Computed values

According to r²SCAN+rVV10//rev-vdW-DF2, the reaction of adsorbed NH3 with adsorbed oxygen to form adsorbed NH2 and adsorbed OH on Al/Cu-terminated η2-CuAl(001), with cell axes ordered b < c < a (remark: not checked against measurements) has a reaction energy E_rxn, non-interacting separate adsorbates of -0.28 eV. According to r²SCAN+rVV10, the reaction F* + SiF3* → SiF4 (ligand's removal by a reducing agent's fragment; following SiF4 → SiF3* + F*; the grafted Si is bonded to one Co of the surface) on Co(0001) surface, no adsorbates or surface termination groups (0.84 nm² cell) (remark: not checked against measurements) has a ΔE_rxn (separated products) of 0.38 eV and a surface reaction energy excluding product desorption of 0.71 eV. At the rev-vdW-DF2 level, the reaction Ni(Me-amd)* → Ni* + Me-amd* on Ni/Si-terminated NiSi(010) (axes b < a < c) (Me-amd: N,N'-dimethylacetamidinate) (remark: this method puts whole depositions too far uphill) shows a reaction energy E_rxn, non-interacting separate adsorbates of -0.24 eV. At the r²SCAN+rVV10 level, the reaction La-O + HBr → La-Br + H-O of one molecule with one La-O bond in a-LaAlO3 (lowest found in a search over such bonds) (remark: this method missed its lab check on reaction energies; a learned potential made the glass; the search is unsure in glasses with a metal; the attacked bond doesn't fully break) shows a reaction energy relative to the gas-phase molecule and the pristine glass (negative = exothermic) of -1.29 eV. At the rev-vdW-DF2 level, IrF5(ads) → IrF4(ads) + F(ads) on the Ir(100) surface (remark: this method puts whole depositions too far uphill) shows a reaction energy E_rxn, non-interacting separate adsorbates of -0.40 eV. At the RPBE//rev-vdW-DF2 level, the reaction AlCl* → Al* + Cl* on Al/Cu-terminated θ-CuAl2(101) (remark: this method puts whole depositions too far uphill) shows a reaction energy E_rxn, non-interacting separate adsorbates of 0.17 eV. At the r²SCAN+rVV10 level, the reaction Si-N + CH3OH → Si-OCH3 + H-N of one molecule with one Si-N bond in amorphous SiOCN network in which 11% of the atoms are hydrogen (simulation cell Si40O40N18C10H14) (at one 1.74 Å bond picked for a low transition state, with the attacked Si bonded to 1 O and 3 N, and the leaving N to 3 Si at angles of 110° and 115° to the bond) (remark: this method missed its lab check on reaction energies; the glass is a bond-switching model; the attacked bond doesn't fully break) shows a reaction energy relative to the gas-phase molecule and the pristine glass (negative = exothermic) of -0.25 eV. According to r²SCAN+rVV10, the reaction Al-N + H2 → Al-H + H-N of one molecule with one Al-N bond in amorphous Al3O3N (at one 1.93 Å bond picked for a low product, with the attacked Al bonded to 2 O and 2 N, and the leaving N to 4 Al at angles of 100°, 107° and 107° to the bond) (remark: this method missed its lab check on reaction energies; a learned potential made the glass; other bonds change too; the search is unsure in glasses with a metal) has a reaction energy relative to the gas-phase molecule and the pristine glass (negative = exothermic) of 0.02 eV. According to r²SCAN+rVV10//rev-vdW-DF2, CH3CH2I* dissociation to C2H5* and I* on the Rh(111) surface at a Cp precoverage of 1.9 nm⁻² (1.57 nm² cell) (remark: not checked against measurements; the slab's lower magnetic state isn't used) has a reaction energy E_rxn, non-interacting separate adsorbates of -1.49 eV. According to r²SCAN+rVV10//rev-vdW-DF2, the surface reaction cyclo[C(CH3)(NCH3)N(CH3)SiH](a) → SiHC(CH3)(NCH3)2(a) on the Ni(111) facet (remark: not checked against measurements) has a reaction energy E_rxn, non-interacting separate adsorbates of 0.62 eV. At the rev-vdW-DF2 level, the reaction Ru(chd)(CO)3* + O* → Ru(CO)3* + cyclo[CH(O)CH2CH2CHCHCH]* on Ru(10-15) (chd: 1,3-cyclohexadiene) (remark: this method puts whole depositions too far uphill) shows a reaction energy E_rxn, non-interacting separate adsorbates of -0.01 eV. At the ωB97M-V//r²SCAN+rVV10 level, the ligand transfer F* + BCl3 → Cl* + BFCl2, which hands Cl to a top Ga atom (originally bonded to 5 F; already with 1 Cl in place of as many F) on GaF3(01-12) surface at its five-coordinated site (2.01 nm² cell) (remark: not checked against measurements; other bonds change too) shows a reaction energy to the adsorbed products, referenced to the separated reactants, excluding desorption of -1.21 eV. According to optB88-vdW//rev-vdW-DF2, CN* → C* + N* on the Al-terminated (10-11) surface of Ni2Al3 (remark: not checked against measurements) has a reaction energy E_rxn, non-interacting separate adsorbates of -1.89 eV. At the rev-vdW-DF2//r²SCAN+rVV10 level, the etch step *OH + *OH → *O + H2O(g) (H2O forming from OH and a neighbouring OH; once the site has reacted with 2 HF) on bare monoclinic ZrO2(-111) (1.33 nm² cell) (remark: not checked against measurements; the initial surface may have a lower form) shows a reaction energy including product desorption of 2.57 eV and a reaction energy excluding product desorption of 0.92 eV. According to optB88-vdW//rev-vdW-DF2, the SiH3–H bond-breaking step SiH4* → SiH3* + H* on Si-terminated NbSi2(10-12) with 7.8 CH3O nm⁻² preadsorbed (1.53 nm² cell) (remark: not checked against measurements; the surface itself rearranges; an adsorbed state may be short-lived; it may split as it lands; the layer rearranges into a higher form than its reference, and a lower one may exist) has a reaction energy E_rxn, non-interacting separate adsorbates of 0.35 eV. According to RPBE//rev-vdW-DF2, the reaction CO2* → CO* + O* on Ni-terminated δ-Ni2Si(100) (axes b < a < c) precovered with 5.7 CO per nm² (1.05 nm² cell) (remark: not checked against measurements) has a reaction energy E_rxn, non-interacting separate adsorbates of -0.31 eV. According to RPBE//rev-vdW-DF2, CHCC(a) → CHC(a) + C(a), HfN(100), Hf/N termination (remark: not checked against measurements) has a reaction energy E_rxn, non-interacting separate adsorbates of 1.17 eV. At the r²SCAN+rVV10 level, the reaction SH* → S* + H* (decomposition of an adsorbed fragment; the group's H moves to a surface Ge atom that is two bonds from its site, and its S atom bonds to a surface Ge atom that is bonded to its site) at the two atoms of one dimer (Ge-SH and Ge-H) on otherwise bare Ge(001)-(2×1) (2.56 nm² cell) (remark: not checked against measurements) shows an energy of the products relative to the reactants of 0.00 eV. According to RPBE//rev-vdW-DF2, the reaction CCHCHC(O)CCHCHC* → CCHCHCO* + CCHCHC* on Pt(111) (remark: not checked against measurements) has a reaction energy E_rxn, non-interacting separate adsorbates of -0.71 eV. According to rev-vdW-DF2 on r²SCAN+rVV10 geometries, the reaction Nb-O + H2S → Nb-SH + H-O of one molecule with one Nb-O bond in amorphous Nb2O5 (at one 3.39 Å bond picked for a low transition state, with the attacked Nb bonded to 5 O, and the leaving O to 2 Nb at angles of 113° and 134° to the bond) (remark: the same calculation in r2SCAN+rVV10 missed its lab check on reaction energies; a learned potential made the glass; other bonds change too; the search is unsure in glasses with a metal; the attacked bond doesn't fully break; counted from a lower form of the glass) has a reaction energy relative to the gas-phase molecule and the pristine glass (negative = exothermic) of -0.47 eV. At the PBE0-D3(BJ) on r²SCAN+rVV10 geometries level, the reaction Si-CH3 + HBr → Si-Br + CH4 of one molecule with one Si-CH3 bond in Si40C44H60 model of a-SiC:H at 42 at% H (at one 1.89 Å bond picked as typical, with the attacked Si bonded to 3 C and 1 Si, and the leaving C to 3 H and 1 Si at angles of 107°, 107° and 119° to the bond) (remark: the same calculation in r2SCAN+rVV10 missed its lab check on reaction energies; the glass is a bond-switching model) shows a reaction energy (relative to the gas-phase molecule and pristine glass, by-product in the gas phase, negative if exothermic) of -1.28 eV. According to optB88-vdW//rev-vdW-DF2, the reaction CH3C(CH2)CH2* → tmm* + H* on Al-terminated NiAl(100) (tmm: trimethylenemethane) (remark: not checked against measurements) has a reaction energy E_rxn, non-interacting separate adsorbates of -0.65 eV. At the RPBE//rev-vdW-DF2 level, the reaction cyclo[CCCHCHCHCH]* → CCHCHCHCHC* on Mo/Si-terminated tetragonal MoSi2(110) (remark: not checked against measurements) shows a reaction energy E_rxn, non-interacting separate adsorbates of 0.37 eV. At the r²SCAN+rVV10//rev-vdW-DF2 level, the reaction Ni(CH2CHCH2)* → Ni* + CH2CHCH2* on Si-terminated NiSi2(111) precovered with 7.8 Si per nm² (1.15 nm² cell) (remark: this method puts whole depositions too far uphill; the surface itself rearranges) shows a reaction energy E_rxn, non-interacting separate adsorbates of -0.59 eV.